Simulation summary

| formula | symmetry | case | functional | result |
|---|---|---|---|---|
| KTaN2 | No. 227 | - | r2SCAN0 | strong-absorption onset (α = 10 μm⁻¹) 4.088 eV; reflectance at 589 nm 14.02 %; refractive index at 589 nm 2.197; k at 589 nm 0.000; refractive index at 193 nm 1.644; k at 193 nm 0.879 |
| Co2NiAl4 | No. 166 | - | HSE06 | V/N 12.6 Å3/atom |
| Cu2ZnTiS2Se2 | No. 42 | - | PBEsol | V/N 19.8 Å3/atom |
| Mo2CrRuN4 | No. 164 | P-3m1 ordering, 9% unlike pairs | r2SCAN+rVV10 | E_form -0.22 eV atom⁻¹ |
| C4H5N3Se | No. 2 | under 3 GPa pressure | r2SCAN+D3(BJ) | V/N 9.3 Å3/atom |
| C4O2Se4 | P21/c | +1.5% biaxial strain in the (010) plane, other dimensions held | HSE06+D3 | theoretical smallest direct gap 3.566 eV; hole conductivity effective mass (directional harmonic mean) 4.125 m_e; strain energy 0.525 meV per atom; ⟨σ_∥⟩ (tension positive) 0.380 GPa |
| CdMg5Se6 | No. 156 | - | HSEsol | theoretical smallest direct gap 2.643 eV |
| AuCuO | No. 63 | - | r2SCAN | E_form -0.19 eV atom⁻¹ |
| ZrAl3-type Pd3In | No. 139 | uniaxial strain ε = +1.5% along [001] | r2SCAN | strain energy 0.777 meV per atom; uniaxial stress (tension positive) 1.107 GPa |
| sodium tetrafluoroaurate(III) (NaAuF4) | No. 123 | - | optB88-vdW | electronic DOS in a window of about ±0.2 eV centered on the Fermi energy 0.164 states/eV per atom |
| TaWCo3Cu | R3m | - | r2SCAN | electronic DOS in a window of about ±0.2 eV centered on the Fermi energy 0.917 states/eV per atom; DOS spin polarization near E_F -10.15 %; highest spin moment of any atom 1.884 Bohr magnetons |
| K2SnSeTe | No. 11 | uniaxial strain ε = +0.75% along [010] | PBEsol | V/N 38.1 Å3/atom |